bare Si(100)-p(2×2) surface with asymmetric dimers, one impact of a neutral 50 eV Ar atom, incident at 30° from the normal, on a line that passes 0.40 Å from Si 0.7 Å below the top and 1.33 Å from Si 1.4 Å below the top, slab at 0 K, at the moment of the greatest force on the projectile by RPBE on r2SCAN geometries (remark: not checked against measurements; one trajectory, not a mean) → relative potential energy (reference: substrate at rest, projectile far from the surface) 21.21 eV